crystal  space group  case  theory  density of states within about 0.4 eV of the Fermi level [states/eV per atom]
ordered Zr$_{2}$Cu$_{3}$Al$_{0.5}$Ga$_{0.5}$  Fmm2  -  AM05  0.641
Sr$_{3}$Mg$_{4}$Au$_{4}$  Immm  platinum substituting for gold (9-fold site), 1 in every 12 substituted  BEEF-vdW  0.479
Ti4Ni4Ge3Si5  Pm  Co substituting for Ni (site 1 of 4), 1 in 8  vdW-DF2  0.677
ScZrN  P3m1  phosphorus substituting for nitrogen, 1 in every 9 substituted  DFT (LDA)  0.784